Calculated properties

Mo substituting for Si at the coincidence interface of tetragonal MoSi2(110) with TiN(001), most stable site, one antisite atom per 1.06 nm², matched at 6:12 surface cells, rotated by 1.7°, TiN strained by 2.7% and -3.8% by DFT-r2SCAN (remark: an idealized interface, with no sites tried inside the TiN) => minimum Mo-N separation at the Mo antisite 2.06 Å, minimum Mo-Si separation at the Mo antisite 2.63 Å, shortest Mo-Mo bond length at the antisite atom 2.67 Å, minimum Mo-Ti separation at the Mo antisite 2.75 Å, QTAIM charge of the Mo antisite atom 0.45 e, μ_Hirshfeld of the Mo antisite 0.00 μ_B